(11-20) TaW2N3 surface (space group P-6m2, no. 187), d_slab = 7.3 Å; rev-vdW-DF2 (remark: doubtful: it includes the strain energy of another functional's geometry); surface energy per unit area: 2.43 J/m^2
(010) In2GaAsSb2 surface (space group Imm2, no. 44), d_slab = 20.2 Å; PET-OMat-S (machine-learned potential); surface energy per unit area: 0.36 J/m^2
(010) BaCa5 surface (space group C2/m, no. 12), d_slab = 12.0 Å; PBE+D4 (remark: doubtful: it includes the strain energy of another functional's geometry); surface energy per unit area: 0.58 J/m^2
(111) bcc Mo surface, d_slab = 9.9 Å; r²SCAN; surface energy per unit area: 3.23 J/m^2; vs lab value: Mo (bcc, Im-3m): mean surface energy 2.2 J/m²
(10-10) C14 Laves phase CaLi2 surface, d_slab = 15.9 Å; r²SCAN; surface energy per unit area: 0.54 J/m^2
(11-20) KHgAs surface (space group P6_3/mmc, no. 194), d_slab = 4.5 Å; PET-MAD-S 1.6 (machine-learned potential); surface energy per unit area: 0.36 J/m^2
(100) PVO4 surface (space group I-4, no. 82), d_slab = 7.9 Å; WC (remark: doubtful: it includes the strain energy of another functional's geometry); surface energy per unit area: 0.70 J/m^2
TiTaRu2 (space group Pmma), (100) surface, 4.4 Å film; MACE-MPA-0 (machine-learned potential); surface energy per unit area: 2.00 J/m^2